Relaxed structures from a DFT study of these cases:
- a Si dangling bond (backed by two Si and one Ge, a centre of the Pb family) with added SH near the interface of SiO2 on Si0.75Ge0.25(001) strained to Si
- a Si dangling bond (backed by two Si and one Ge, a centre of the Pb family) near the interface of SiO2 on Si0.75Ge0.25(001) strained to Si

They can include metastable forms and reference structures, such as a clean host or a free molecule. Learned potentials proposed many of the starting structures, and made any amorphous part.

A periodic cell (Ge20H6O69SSi113, charge +1, net moment 1 μB), relaxed in r2SCAN:
209
Lattice="10.8886 0 0 0 10.8886 0 0.5327 0.1803 30.2467" pbc="T T T"
O 8.337 2.704 0.247
O 2.822 8.195 0.155
Si 4.414 4.108 0.61
Si 1.665 7.097 0.58
Si 3.944 9.317 0.617
Si 1.287 1.268 0.688
Si 7.257 1.56 0.744
Si 7.457 7.368 0.74
Si 9.146 9.098 0.724
Si 9.456 3.774 0.821
Si 2.826 5.409 1.836
Si 5.59 8.197 1.932
Si 2.832 0.037 1.963
Si 5.686 2.763 2.042
Si 8.326 5.519 1.957
Si 0.099 8.2 1.956
Si 8.3 10.842 2.086
Si 0.062 2.601 2.165
Si 4.21 6.772 3.242
Si 4.221 1.399 3.311
Si 1.511 4.067 3.302
Si 1.475 9.55 3.326
Si 7.003 4.145 3.379
Si 9.706 6.803 3.361
Si 6.859 9.546 3.394
Si 9.62 1.276 3.499
Si 2.876 8.166 4.649
Si 2.881 2.756 4.706
Ge 0.148 5.407 4.75
Ge 5.541 5.446 4.737
Si 8.303 8.182 4.707
Si 8.315 2.753 4.774
Ge 0.129 10.816 4.834
Ge 5.514 10.908 4.781
Ge 1.521 1.391 6.138
Si 4.198 4.076 6.142
Ge 1.54 6.828 6.119
Ge 6.95 6.834 6.136
Si 4.161 9.496 6.126
Ge 6.935 1.404 6.164
Si 9.669 4.058 6.164
Si 9.616 9.474 6.181
Si 5.552 2.754 7.548
Si 2.875 5.442 7.54
Si 8.31 5.425 7.521
Si 11.011 8.149 7.531
Si 5.548 8.19 7.527
Si 2.848 10.867 7.528
Si 8.296 10.883 7.547
Si 11.017 2.724 7.556
Si 4.186 1.375 8.86
Si 9.639 1.37 8.91
Si 1.517 4.066 8.888
Si 6.954 4.079 8.894
Si 4.21 6.827 8.903
Si 9.657 6.787 8.876
Si 1.481 9.512 8.883
Si 6.921 9.53 8.89
Si 8.301 8.157 10.224
Si 2.881 2.729 10.271
Si 8.298 2.74 10.301
Ge 5.578 5.435 10.295
Ge 11.01 5.403 10.279
Si 2.856 8.197 10.279
Ge 5.524 10.905 10.271
Ge 10.997 10.862 10.299
Si 9.597 9.476 11.645
Ge 1.534 1.367 11.684
Ge 6.881 1.412 11.704
Si 4.219 4.056 11.683
Si 9.659 4.058 11.703
Ge 1.521 6.794 11.675
Ge 6.982 6.828 11.697
Si 4.168 9.564 11.686
Si 10.954 8.124 13.012
Si 5.559 8.229 13.006
Si 8.206 10.813 12.993
Si 11.034 2.708 13.062
Si 2.916 5.418 13.064
Si 8.34 5.427 13.102
Si 2.863 10.904 13.148
Si 5.526 2.776 13.173
Si 9.592 1.272 14.249
Si 1.437 9.438 14.344
Si 1.554 4.058 14.406
Si 4.281 6.859 14.364
Si 6.973 4.125 14.499
Si 9.659 6.816 14.477
Si 6.864 9.524 14.45
Si 4.168 1.423 14.584
Si 10.898 10.762 15.605
Si 8.363 2.643 15.701
Si 2.831 8.133 15.695
Ge 11.099 5.44 15.799
Si 8.294 8.22 15.8
Ge 5.784 5.728 15.853
Ge 5.561 10.924 15.941
Si 3.003 2.983 15.971
O 1.009 0.995 16.255
Si 10.037 3.682 16.95
Si 4.22 4.595 17.101
Si 1.83 6.572 17.129
Si 4.037 9.498 17.123
Si 9.43 9.753 17.113
Si 7.3 1.158 17.176
Si 0.742 2.074 17.44
O 2.263 2.67 17.46
Ge 7.034 7.116 17.502
O 3.04 5.603 17.659
O 8.364 10.89 17.653
H 9.596 4.067 18.297
O 5.045 3.979 18.357
O 1.121 7.216 18.441
O 9.98 8.939 18.424
O 6.813 2 18.481
S 2.735 10.523 18.491
Si 5.466 8.508 18.619
O 11.036 1.3 18.73
Si 6.329 3.397 19.143
O 7.57 4.447 19.203
O 9.64 6.396 19.247
Si 10.654 7.67 19.188
H 2.635 9.462 19.314
Si 8.06 5.991 19.413
O 6.004 9.825 19.464
O 4.824 7.496 19.75
Si 10.855 1.291 20.336
O 5.827 3.115 20.632
O 9.281 1.223 20.747
O 11.084 8.175 20.661
O 0.646 2.645 20.857
Si 5.645 10.403 20.95
O 0.663 10.828 20.924
O 4.658 0.786 21.022
O 7.758 6.334 20.98
O 3.237 2.956 21.25
Si 4.587 7.652 21.355
Si 4.698 2.337 21.482
O 1.586 4.984 21.604
Si 10.932 9.486 21.599
O 7.023 10.892 21.612
O 3.053 7.261 21.669
Si 1.758 3.364 21.775
O 4.926 9.188 21.755
O 9.348 9.73 21.846
Si 8.577 0.266 21.862
O 5.53 6.667 22.209
Si 7.028 6.107 22.418
Si 2.326 6.091 22.521
O 7 4.546 22.871
O 5.193 2.533 23.015
O 0.789 9.228 23
O 8.743 0.962 23.303
O 1.463 2.849 23.275
O 3.457 5.264 23.333
O 1.338 6.741 23.613
O 7.718 6.968 23.602
Si 6.199 3.506 23.836
H 1.934 3.237 24.02
Si 0.671 8.106 24.157
O 10.026 7.789 24.474
Si 8.079 1.212 24.744
O 7.196 2.567 24.693
O 5.337 4.388 24.887
Si 3.909 5.132 24.867
Si 8.601 7.235 24.93
O 7.174 10.805 25.154
O 2.743 4.207 25.526
O 1.379 8.64 25.491
O 4.021 6.582 25.558
O 8.761 5.828 25.737
O 9.302 1.437 25.78
O 7.958 8.366 25.907
O 5.435 8.828 25.944
Si 6.88 9.552 26.146
H 2.835 10.626 26.09
O 0.754 2.691 26.38
Si 4.529 7.669 26.645
Si 2.149 9.458 26.65
Si 2.031 3.571 26.827
Si 10.153 2.247 26.877
O 9.365 3.627 27.228
Si 8.977 5.206 27.213
O 3.244 8.421 27.288
O 3.113 2.625 27.564
O 5.291 4.158 27.643
O 6.925 10.175 27.652
O 1.627 4.79 27.802
O 5.383 6.842 27.76
O 1.086 9.971 27.766
O 10.179 6.049 27.937
O 5.373 1.453 27.96
O 7.601 5.383 28.038
O 10.357 1.215 28.122
Si 4.567 2.826 28.232
Si 6.019 5.456 28.31
Si 6.156 0.239 28.704
Si 0.585 5.542 28.772
Si 11.022 10.777 28.788
O 9.91 9.755 29.399
O 1.39 6.744 29.499
O 5.103 10.212 29.534
H 7.703 7.315 29.554
O 7.224 0.942 29.69
O 4.417 3.119 29.826
O 10.933 4.469 29.849
H 2.342 2.391 29.944
O 5.774 5.368 29.924
O 0.96 0.325 30.111

A periodic cell (Ge20H6O69SSi113, charge +2), relaxed in r2SCAN:
209
Lattice="10.8886 0 0 0 10.8886 0 0.5327 0.1803 30.2467" pbc="T T T"
O 8.34 2.703 0.248
O 2.821 8.195 0.157
Si 4.413 4.107 0.592
Si 1.663 7.097 0.565
Si 3.945 9.319 0.604
Si 1.283 1.261 0.67
Si 7.257 1.558 0.728
Si 7.452 7.362 0.725
Si 9.141 9.095 0.705
Si 9.461 3.774 0.809
Si 2.828 5.409 1.832
Si 0.094 8.202 1.949
Si 5.591 8.194 1.925
Si 2.831 0.037 1.956
Si 5.683 2.762 2.034
Si 8.325 5.518 1.951
Si 8.302 10.839 2.08
Si 0.071 2.601 2.157
Si 4.21 6.773 3.23
Si 4.22 1.398 3.3
Si 1.512 4.068 3.293
Si 1.474 9.55 3.312
Si 7.001 4.143 3.365
Si 9.704 6.802 3.351
Si 6.86 9.544 3.384
Si 9.622 1.279 3.483
Si 2.875 8.166 4.649
Si 2.881 2.754 4.705
Ge 0.149 5.408 4.745
Ge 5.542 5.449 4.733
Si 8.303 8.181 4.708
Si 8.313 2.752 4.772
Ge 0.128 10.816 4.83
Ge 5.515 10.908 4.776
Ge 1.52 1.389 6.13
Si 4.2 4.077 6.133
Ge 1.539 6.826 6.113
Ge 6.949 6.833 6.131
Si 4.163 9.498 6.119
Ge 6.935 1.401 6.157
Si 9.67 4.059 6.155
Si 9.618 9.475 6.174
Si 5.554 2.755 7.55
Si 2.877 5.441 7.542
Si 8.312 5.424 7.523
Si 11.014 8.149 7.535
Si 5.547 8.19 7.53
Si 2.849 10.866 7.53
Si 8.296 10.882 7.549
Si 11.017 2.724 7.558
Si 4.186 1.376 8.856
Si 9.64 1.37 8.907
Si 1.52 4.065 8.884
Si 6.955 4.079 8.891
Si 4.21 6.826 8.901
Si 9.658 6.787 8.873
Si 1.484 9.511 8.882
Si 6.922 9.529 8.887
Si 8.302 8.156 10.232
Si 2.882 2.728 10.28
Si 8.298 2.74 10.309
Ge 5.58 5.436 10.302
Ge 11.013 5.404 10.285
Si 2.857 8.196 10.289
Ge 5.526 10.906 10.277
Ge 10.999 10.863 10.304
Si 9.599 9.477 11.647
Ge 1.535 1.365 11.686
Ge 6.88 1.413 11.707
Si 4.222 4.056 11.684
Si 9.661 4.059 11.704
Ge 1.523 6.793 11.679
Ge 6.983 6.828 11.701
Si 4.169 9.565 11.688
Si 10.956 8.124 13.023
Si 5.56 8.23 13.02
Si 8.207 10.812 13.001
Si 11.035 2.708 13.074
Si 2.918 5.416 13.075
Si 8.342 5.426 13.113
Si 5.527 2.778 13.185
Si 2.864 10.904 13.159
Si 9.59 1.273 14.254
Si 1.556 4.056 14.413
Si 4.281 6.857 14.372
Si 1.44 9.438 14.35
Si 6.975 4.127 14.508
Si 9.661 6.815 14.485
Si 6.868 9.525 14.459
Si 4.168 1.423 14.589
Si 10.9 10.763 15.616
Si 8.366 2.643 15.715
Si 2.833 8.133 15.707
Ge 11.102 5.439 15.812
Si 8.298 8.22 15.813
Ge 5.787 5.732 15.866
Si 3.006 2.984 15.987
Ge 5.564 10.925 15.953
O 1.006 1.009 16.247
Si 10.038 3.685 16.963
Si 4.224 4.596 17.116
Si 1.832 6.574 17.145
Si 4.038 9.501 17.131
Si 9.435 9.754 17.128
Si 7.302 1.159 17.191
Si 0.741 2.072 17.449
O 2.263 2.669 17.468
Ge 7.04 7.116 17.512
O 3.042 5.604 17.666
O 8.364 10.889 17.657
H 9.599 4.07 18.31
O 5.051 3.979 18.365
O 9.984 8.939 18.434
O 6.814 2.001 18.49
O 1.122 7.219 18.45
S 2.734 10.527 18.49
Si 5.47 8.511 18.631
O 11.03 1.286 18.726
Si 6.332 3.397 19.158
O 7.574 4.447 19.204
O 9.642 6.396 19.249
Si 10.656 7.671 19.204
H 2.639 9.473 19.322
Si 8.065 5.988 19.426
O 6.003 9.831 19.466
O 4.825 7.496 19.75
Si 10.856 1.289 20.337
O 5.831 3.116 20.643
O 9.282 1.223 20.747
O 11.084 8.176 20.673
O 0.652 2.648 20.836
O 0.667 10.828 20.925
O 4.66 0.788 21.025
O 7.758 6.335 20.987
Si 5.647 10.406 20.957
O 3.239 2.96 21.248
Si 4.585 7.652 21.359
Si 4.697 2.338 21.49
O 1.584 4.987 21.595
Si 10.936 9.49 21.611
O 7.027 10.891 21.614
O 3.049 7.263 21.665
Si 1.757 3.366 21.766
O 4.927 9.187 21.754
Si 8.579 0.27 21.868
O 9.353 9.736 21.857
O 5.527 6.662 22.208
Si 7.024 6.105 22.425
Si 2.323 6.092 22.516
O 7 4.545 22.874
O 5.189 2.534 23.023
O 0.797 9.233 23.009
O 8.742 0.975 23.303
O 1.452 2.847 23.262
O 3.456 5.265 23.326
O 1.337 6.74 23.611
O 7.71 6.971 23.606
Si 6.198 3.507 23.841
H 1.927 3.226 24.009
Si 0.671 8.103 24.158
O 10.024 7.788 24.467
Si 8.075 1.214 24.745
O 7.191 2.57 24.703
O 5.336 4.396 24.889
Si 3.905 5.133 24.86
Si 8.601 7.236 24.927
O 7.172 10.803 25.147
O 2.743 4.202 25.518
O 1.372 8.628 25.501
O 4.009 6.582 25.558
O 8.762 5.827 25.734
O 9.293 1.432 25.788
O 7.961 8.365 25.909
O 5.435 8.824 25.934
Si 6.88 9.549 26.135
H 2.827 10.626 26.077
O 0.75 2.688 26.372
Si 4.527 7.67 26.637
Si 2.149 9.457 26.645
Si 2.027 3.569 26.814
Si 10.15 2.247 26.873
O 9.368 3.628 27.233
Si 8.974 5.205 27.208
O 3.249 8.428 27.289
O 3.105 2.624 27.562
O 5.285 4.158 27.64
O 6.923 10.172 27.645
O 1.623 4.79 27.79
O 5.381 6.844 27.757
O 1.094 9.973 27.771
O 10.171 6.051 27.941
O 5.371 1.455 27.955
O 7.598 5.381 28.037
O 10.361 1.221 28.127
Si 4.56 2.826 28.221
Si 6.016 5.458 28.298
Si 6.155 0.239 28.688
Si 0.584 5.543 28.757
Si 11.02 10.777 28.779
O 9.903 9.752 29.387
O 1.391 6.743 29.489
H 7.696 7.307 29.541
O 5.103 10.216 29.53
O 7.224 0.939 29.683
O 4.409 3.117 29.82
O 10.942 4.474 29.848
H 2.336 2.375 29.917
O 5.772 5.369 29.917
O 0.941 0.313 30.122

A periodic cell (Ge20H6O69SSi113), relaxed in r2SCAN:
209
Lattice="10.8886 0 0 0 10.8886 0 0.5327 0.1803 30.2467" pbc="T T T"
O 8.336 2.711 0.246
O 2.826 8.198 0.155
Si 4.415 4.112 0.63
Si 1.67 7.101 0.598
Si 3.945 9.32 0.633
Si 1.292 1.277 0.707
Si 9.153 9.103 0.745
Si 7.259 1.566 0.759
Si 9.452 3.778 0.837
Si 7.462 7.378 0.757
Si 2.826 5.413 1.843
Si 5.592 8.204 1.941
Si 2.835 0.041 1.972
Si 5.691 2.769 2.05
Si 8.331 5.525 1.965
Si 0.106 8.203 1.965
Si 8.3 10.85 2.091
Si 0.056 2.604 2.176
Si 4.223 1.406 3.324
Si 1.511 4.071 3.313
Si 4.214 6.776 3.256
Si 1.478 9.555 3.343
Si 7.007 4.151 3.394
Si 9.709 6.807 3.373
Si 6.861 9.552 3.406
Si 9.62 1.277 3.517
Si 2.884 2.763 4.708
Ge 5.543 5.448 4.741
Si 2.879 8.173 4.65
Si 8.306 8.189 4.707
Si 8.318 2.757 4.776
Ge 0.149 5.412 4.755
Ge 0.131 10.822 4.84
Ge 5.517 10.913 4.786
Ge 1.525 1.4 6.147
Ge 1.544 6.836 6.126
Ge 6.953 6.842 6.142
Si 4.162 9.502 6.136
Ge 6.937 1.413 6.173
Si 4.198 4.081 6.154
Si 9.669 4.063 6.174
Si 9.617 9.479 6.189
Si 5.554 2.759 7.547
Si 2.876 5.45 7.538
Si 8.311 5.432 7.518
Si 5.553 8.197 7.524
Si 11.012 8.155 7.529
Si 2.849 10.875 7.525
Si 8.299 10.889 7.544
Si 0.132 2.731 7.555
Si 4.187 1.382 8.865
Si 9.642 1.376 8.913
Si 1.518 4.075 8.893
Si 6.955 4.087 8.897
Si 4.213 6.835 8.906
Si 9.659 6.793 8.88
Si 1.483 9.518 8.885
Si 6.923 9.538 8.893
Si 8.305 8.166 10.218
Si 2.884 2.739 10.266
Si 8.301 2.749 10.292
Ge 5.579 5.442 10.289
Ge 11.011 5.41 10.275
Si 2.859 8.206 10.27
Ge 5.524 10.912 10.264
Ge 11 10.868 10.291
Si 9.601 9.485 11.643
Ge 1.536 1.375 11.681
Ge 6.882 1.42 11.699
Si 4.221 4.069 11.686
Si 9.661 4.065 11.702
Ge 1.524 6.805 11.673
Ge 6.984 6.836 11.694
Si 4.169 9.571 11.685
Si 10.959 8.133 13.005
Si 5.562 8.238 12.998
Si 8.208 10.822 12.978
Si 11.036 2.716 13.051
Si 2.917 5.432 13.061
Si 8.341 5.435 13.093
Si 2.865 10.912 13.14
Si 5.528 2.784 13.164
Si 9.587 1.283 14.238
Si 1.437 9.451 14.343
Si 1.556 4.063 14.401
Si 4.283 6.875 14.366
Si 6.873 9.53 14.44
Si 6.976 4.133 14.494
Si 9.663 6.823 14.47
Si 4.171 1.431 14.577
Si 10.889 10.777 15.589
Si 8.367 2.654 15.697
Si 2.827 8.143 15.699
Ge 11.101 5.445 15.789
Ge 5.786 5.735 15.846
Si 8.3 8.227 15.79
Ge 5.568 10.931 15.921
Si 3.004 2.985 15.961
O 0.99 1.018 16.242
Si 10.043 3.692 16.951
Si 4.219 4.602 17.087
Si 1.828 6.572 17.125
Si 4.052 9.501 17.117
Si 9.43 9.761 17.102
Si 7.302 1.164 17.162
Si 0.749 2.084 17.437
O 2.27 2.676 17.459
Ge 7.041 7.122 17.495
O 3.041 5.607 17.657
O 8.366 10.898 17.653
H 9.598 4.085 18.295
O 5.04 3.982 18.35
O 1.11 7.203 18.438
O 9.987 8.95 18.418
O 6.806 2.001 18.475
S 2.613 10.335 18.474
Si 5.462 8.497 18.611
O 11.057 1.31 18.739
H 3.447 0.261 19.145
Si 6.327 3.403 19.129
O 7.567 4.45 19.206
Si 10.654 7.679 19.184
O 9.633 6.41 19.262
Si 8.054 6 19.408
O 5.983 9.832 19.457
O 4.856 7.484 19.762
Si 10.849 1.306 20.338
O 5.819 3.121 20.621
O 9.272 1.237 20.742
O 11.077 8.185 20.66
O 0.631 2.663 20.87
Si 5.648 10.401 20.945
O 0.656 10.854 20.949
O 4.652 0.789 20.981
O 7.744 6.333 20.982
O 3.227 2.944 21.247
Si 4.59 7.66 21.356
Si 4.696 2.341 21.47
O 1.592 4.993 21.602
Si 10.932 9.496 21.594
O 7.017 10.91 21.608
O 3.057 7.268 21.677
Si 1.753 3.373 21.779
O 4.931 9.196 21.762
O 9.343 9.74 21.836
Si 8.575 0.276 21.857
O 5.526 6.681 22.231
Si 7.021 6.109 22.421
Si 2.328 6.101 22.523
O 6.985 4.546 22.87
O 5.194 2.519 23.002
O 0.78 9.235 23
O 8.742 0.965 23.3
O 1.465 2.865 23.282
O 3.452 5.265 23.338
O 1.334 6.747 23.612
O 7.724 6.959 23.607
Si 6.191 3.498 23.832
H 1.928 3.26 24.029
Si 0.668 8.113 24.157
O 10.024 7.794 24.478
Si 8.081 1.211 24.746
O 7.19 2.562 24.687
O 5.321 4.369 24.885
Si 3.903 5.131 24.873
Si 8.602 7.234 24.937
O 7.18 10.801 25.155
O 2.731 4.215 25.532
O 1.382 8.648 25.486
O 4.03 6.582 25.558
O 8.769 5.829 25.744
O 9.304 1.446 25.775
O 7.956 8.366 25.91
O 5.435 8.829 25.95
H 2.839 10.625 26.098
Si 6.88 9.555 26.156
O 0.754 2.694 26.389
Si 4.531 7.668 26.651
Si 2.146 9.459 26.656
Si 2.03 3.576 26.841
Si 10.152 2.248 26.885
O 9.363 3.628 27.229
Si 8.981 5.209 27.225
O 3.24 8.415 27.286
O 3.119 2.632 27.566
O 5.295 4.161 27.645
O 6.924 10.183 27.656
O 1.627 4.795 27.811
O 5.385 6.842 27.764
O 1.079 9.971 27.763
O 10.184 6.049 27.943
O 5.373 1.455 27.964
O 7.601 5.389 28.039
O 10.352 1.209 28.12
Si 4.571 2.83 28.243
Si 6.02 5.457 28.323
Si 6.156 0.244 28.719
Si 0.587 5.545 28.791
Si 11.025 10.779 28.799
O 9.918 9.758 29.413
O 1.393 6.747 29.509
O 5.104 10.213 29.54
H 7.711 7.327 29.568
O 7.227 0.95 29.695
O 4.423 3.126 29.831
O 10.93 4.467 29.855
O 5.775 5.37 29.931
H 2.348 2.41 29.971
O 0.979 0.34 30.1

A periodic cell (Ge20H6O69SSi113), relaxed in r2SCAN:
209
Lattice="10.8886 0 0 0 10.8886 0 0.5327 0.1803 30.2467" pbc="T T T"
O 2.826 8.205 0.158
O 8.336 2.717 0.251
Si 4.416 4.12 0.633
Si 1.67 7.108 0.6
Si 3.946 9.327 0.635
Si 1.292 1.286 0.71
Si 9.154 9.11 0.749
Si 7.259 1.572 0.763
Si 9.452 3.786 0.84
Si 7.463 7.386 0.761
Si 2.826 5.421 1.846
Si 5.592 8.211 1.945
Si 2.835 0.048 1.974
Si 8.331 5.532 1.969
Si 0.107 8.21 1.968
Si 5.692 2.776 2.053
Si 8.301 10.857 2.096
Si 0.056 2.613 2.179
Si 4.223 1.413 3.327
Si 1.511 4.079 3.317
Si 4.214 6.783 3.26
Si 1.478 9.562 3.346
Si 7.008 4.159 3.398
Si 9.709 6.814 3.377
Si 6.861 9.56 3.41
Si 9.621 1.285 3.521
Si 2.884 2.77 4.711
Ge 5.543 5.455 4.745
Si 2.88 8.18 4.654
Si 8.306 8.196 4.711
Ge 5.517 0.031 4.79
Si 8.319 2.765 4.781
Ge 0.15 5.419 4.759
Ge 0.132 10.829 4.843
Ge 1.544 6.843 6.13
Ge 6.954 6.849 6.146
Si 4.162 9.509 6.141
Ge 1.526 1.407 6.151
Ge 6.938 1.42 6.177
Si 4.198 4.088 6.158
Si 9.67 4.07 6.179
Si 9.617 9.486 6.193
Si 8.311 5.439 7.523
Si 2.877 5.457 7.542
Si 5.553 8.204 7.528
Si 11.012 8.163 7.533
Si 2.851 10.884 7.53
Si 8.3 10.896 7.547
Si 0.133 2.737 7.559
Si 5.554 2.767 7.551
Si 4.189 1.391 8.872
Si 9.643 1.382 8.918
Si 1.519 4.082 8.896
Si 6.955 4.094 8.901
Si 4.214 6.841 8.91
Si 9.659 6.801 8.884
Si 1.484 9.527 8.888
Si 6.923 9.545 8.897
Si 8.304 8.173 10.223
Si 2.885 2.748 10.271
Si 8.302 2.755 10.296
Ge 5.579 5.449 10.293
Ge 11.011 5.417 10.277
Si 2.86 8.215 10.273
Ge 5.528 10.92 10.271
Ge 11.001 10.874 10.296
Si 9.601 9.49 11.648
Ge 1.537 1.382 11.685
Ge 6.887 1.426 11.708
Si 4.221 4.077 11.693
Si 9.66 4.073 11.705
Ge 1.525 6.812 11.673
Ge 6.983 6.842 11.7
Si 4.171 9.579 11.689
Si 10.955 8.131 13.007
Si 5.563 8.248 13.002
Si 8.218 10.83 12.989
Si 11.039 2.729 13.052
Si 2.919 5.447 13.065
Si 8.341 5.44 13.098
Si 2.866 10.919 13.143
Si 5.527 2.789 13.169
Si 9.595 1.3 14.249
Si 1.429 9.456 14.336
Si 1.559 4.077 14.4
Si 4.281 6.893 14.376
Si 6.877 9.537 14.444
Si 6.971 4.141 14.497
Si 9.665 6.822 14.479
Si 4.172 1.434 14.585
Si 10.892 10.782 15.592
Si 8.356 2.658 15.702
Si 2.811 8.158 15.708
Ge 11.099 5.441 15.802
Ge 5.785 5.745 15.849
Si 8.296 8.225 15.795
Ge 5.566 10.927 15.928
Si 3.007 3.002 15.957
O 1.03 0.967 16.288
Si 10.04 3.676 16.954
Si 4.223 4.61 17.091
Si 1.827 6.575 17.133
Si 4.037 9.513 17.13
Si 9.426 9.761 17.1
Si 7.297 1.162 17.168
Si 0.758 2.076 17.441
O 2.256 2.715 17.447
Ge 7.036 7.127 17.5
O 3.047 5.619 17.66
O 8.367 10.899 17.656
H 1.667 10.003 18.177
H 9.613 4.061 18.307
O 5.045 3.987 18.35
O 10.011 8.959 18.414
O 6.807 2.001 18.48
O 1.118 7.213 18.45
Si 5.454 8.501 18.613
S 2.83 10.502 18.621
O 11.085 1.292 18.747
Si 6.326 3.403 19.134
O 7.57 4.45 19.204
Si 10.652 7.677 19.19
O 9.631 6.41 19.251
Si 8.051 6 19.407
O 5.965 9.84 19.452
O 4.855 7.483 19.763
Si 10.863 1.299 20.346
O 5.821 3.126 20.626
O 9.283 1.23 20.739
O 11.068 8.181 20.667
O 0.639 2.657 20.878
Si 5.637 10.407 20.945
O 0.661 10.839 20.947
O 4.654 0.796 21.016
O 7.749 6.336 20.981
O 3.234 2.963 21.26
Si 4.59 7.66 21.357
Si 4.699 2.346 21.48
O 1.586 4.994 21.615
Si 10.931 9.491 21.606
O 7.023 10.9 21.591
O 3.058 7.266 21.678
Si 1.758 3.374 21.788
O 4.935 9.194 21.764
Si 8.574 0.276 21.854
O 9.346 9.741 21.853
O 5.529 6.681 22.23
Si 7.026 6.115 22.422
Si 2.33 6.101 22.529
O 6.996 4.554 22.877
O 5.198 2.536 23.012
O 0.784 9.231 23.009
O 8.73 0.979 23.293
O 1.467 2.863 23.291
O 3.457 5.268 23.343
O 1.341 6.748 23.623
O 7.73 6.971 23.604
Si 6.198 3.511 23.839
H 1.934 3.255 24.036
Si 0.673 8.112 24.168
O 10.03 7.793 24.491
Si 8.083 1.221 24.745
O 7.194 2.573 24.698
O 5.332 4.387 24.892
Si 3.909 5.139 24.878
Si 8.602 7.239 24.939
O 7.184 10.81 25.158
O 2.74 4.22 25.539
O 1.386 8.65 25.496
O 4.03 6.592 25.562
O 8.759 5.833 25.747
O 9.314 1.452 25.767
O 7.957 8.373 25.91
O 5.437 8.839 25.953
H 2.841 10.631 26.102
Si 6.883 9.563 26.157
O 0.759 2.701 26.393
Si 4.535 7.676 26.655
Si 2.151 9.465 26.663
Si 2.035 3.582 26.845
Si 10.155 2.253 26.882
O 9.363 3.631 27.227
Si 8.98 5.211 27.226
O 3.246 8.424 27.294
O 3.122 2.635 27.571
O 5.298 4.167 27.65
O 6.928 10.19 27.658
O 1.632 4.8 27.818
O 5.392 6.848 27.764
O 1.084 9.978 27.771
O 10.188 6.052 27.938
O 5.377 1.461 27.969
O 7.605 5.391 28.048
O 10.351 1.213 28.117
Si 4.574 2.836 28.248
Si 6.024 5.464 28.327
Si 6.159 0.249 28.722
Si 0.588 5.551 28.792
Si 11.025 10.786 28.802
O 9.919 9.765 29.417
O 1.391 6.755 29.512
O 5.107 10.217 29.542
H 7.712 7.335 29.572
O 7.229 0.954 29.7
O 4.425 3.132 29.836
O 10.928 4.475 29.857
O 5.774 5.378 29.935
H 2.35 2.419 29.976
O 0.975 0.352 30.104
